r2SCAN gives the bound I–vacancy pair, with the vacancy on the Si site, in Ni3Si (Pm-3m) (I adjacent to 12 Ni) a Bader charge of I of 0.03 e and a Bader volume of I of 16.6 Å³.

r²SCAN on r²SCAN+rVV10 geometries gives an I atom (bonded to Ti, and to Al of the surface; I-Ti 3.14 Å, I-surface Al 2.61 Å; one of 2 alike) of intact adsorbed TiI4 on bare α-Al2O3(0001) (coverage 0.73 per nm²) (remark: partly dissociated, with a bond stretched by over 18%; at best metastable, as a reacted form is lower) a Bader charge of I (ground state) of -0.65 e, a Bader charge of I (with the core hole, counting its charge) of 0.01 e, an adsorbate's gain of Bader electrons with the core hole (which overstates the charge transfer) of 0.22 and a range of the initial-state I 3d5/2 shifts over the like atoms (highest less lowest) of 0.17 eV.